DFT results

Sc₂AgGa₉ (No. 123) | DFT-r2SCAN | imaginary part of the interband dielectric function at 0.5 eV 105 | imaginary part of the interband dielectric function at 0.75 eV 78 | imaginary part of the interband dielectric function at 1 eV 73 | imaginary part of the interband dielectric function at 1.25 eV 61 | imaginary part of the interband dielectric function at 1.5 eV 60 | imaginary part of the interband dielectric function at 2 eV 34
CaNiIr₂Al₄ (No. 166) | DFT-r2SCAN | imaginary part of the interband dielectric function at 3 eV 7.0 | imaginary part of the interband dielectric function at 5 eV 5.3
ZrPt₂Zn₂ (No. 139) | DFT-r2SCAN | imaginary part of the interband dielectric function at 0.5 eV 56 | imaginary part of the interband dielectric function at 0.75 eV 34 | imaginary part of the interband dielectric function at 1 eV 38 | imaginary part of the interband dielectric function at 1.25 eV 31 | imaginary part of the interband dielectric function at 1.5 eV 16 | imaginary part of the interband dielectric function at 2 eV 15
Y3Ag2Au (P-3m1) | DFT-r2SCAN | imaginary part of the interband dielectric function at 3 eV 5.8 | imaginary part of the interband dielectric function at 5 eV 5.7
YIr₆Si₄ (No. 187) | DFT-r2SCAN | imaginary part of the interband dielectric function at 3 eV 16 | imaginary part of the interband dielectric function at 5 eV 11
TiVSi (No. 62) | DFT-r2SCAN | imaginary part of the interband dielectric function at 0.5 eV 58 | imaginary part of the interband dielectric function at 0.75 eV 38 | imaginary part of the interband dielectric function at 1 eV 30 | imaginary part of the interband dielectric function at 1.25 eV 29 | imaginary part of the interband dielectric function at 1.5 eV 26 | imaginary part of the interband dielectric function at 2 eV 20
ScMgPt₂ (No. 225) | DFT-r2SCAN | imaginary part of the interband dielectric function at 3 eV 5.8 | imaginary part of the interband dielectric function at 5 eV 8.8
Y₃PdPt₂In₃ (No. 189) | DFT-r2SCAN | imaginary part of the interband dielectric function at 3 eV 11 | imaginary part of the interband dielectric function at 5 eV 7.6